Computed values

According to r2SCAN, Na3La3SnGe2 (Pmc21, #26) has a shear elastic modulus of 28 GPa and a Young's modulus (Y) of 70 GPa.